Calculated properties

borophosphosilicate glass with a 3:2:14 molar ratio of boron to phosphorus to silicon (model composition Si₂₈B₆P₄O₇₅), one Cl2 molecule, at one cell's lowest site, centred 3 Å from the nearest atom of the undisturbed glass, closest contact Cl to O 2.94 Å
functional: r2SCAN+rVV10
remark: not checked against measurements; the glass is a bond-switching model
incorporation energy relative to the isolated gas species (negative if bound): -0.62 eV
E_sol(with ZPE) − E_sol(without ZPE): 0.02 eV

tetragonal (P42/nmc) Hf0.5Zr0.5O2 with Ti on 3.12% of the cation sites, stress-free, one quasi-random Zr16Hf15TiO64 cell
functional: HSE06
remark: not checked against measurements
direction-averaged optical permittivity: 4.63